First-principles data

YTe2 (P4/nmm) by r2SCAN+rVV10 => atomic volume 29 Å^3/atom
Ca6Mg2O (Fm-3m, #225) by r2SCAN => computed E_gap 0.0 eV